- Cs4SiGeS6 [Cm, No. 8]: PET-MAD-S 1.6 (machine-learned potential) volume per atom 34.2 Å3/atom